## bare Ru(0001), reaction RuCpEt(CO)2 → C9H9O2Ru* + H* (by C-H scission; RuCpEt(CO)2 = dicarbonyl(cyclopentadienyl)(ethyl)ruthenium) at a full inhibitor layer of aniline (bound by aniline → C6H6N* + ½ H2; 1.9 per nm²), 1.57 nm² cell
r2SCAN+rVV10 results
remark: not checked against measurements
final-state energy with products adsorbed, relative to reactants at infinite separation: -2.02 eV